Computed values

Crystal, Space group, Case, Theory, Remark, Result, experiment
ferroelectric lithium tantalate, "R3c, no. 161", "substitutional Nb on the Ta site (NbTa), 1 in 8", PBEsol, -, lattice constant a 5.142 Å; lattice constant c 13.78 Å; mean distance from the doped site to its 6 nearest neighbours 1.991 Å; change in volume per atom -0.033 %, -
Au, Im-3m, "(001) surface, 8.3 Å film", PW91, -, work function 5.0 eV, "Au (fcc, Fm-3m): work function 5.47 eV (single crystal, (001) face)"
TaSnS2, "P63/mmc, no. 194", "neutral Ta vacancy (VTa), 32-atom cell, from the pure elements", PBE, doubtful: it includes the strain energy of another functional's geometry, formation energy 4.8 eV, -
WVS4, "P-6m2, no. 187", "neutral S vacancy (Vac_S) (next to 3 W), 24-atom cell, from the pure elements", MACE-MPA-0 (machine-learned potential), doubtful: it includes the strain energy of another functional's geometry, formation energy 2.6 eV, -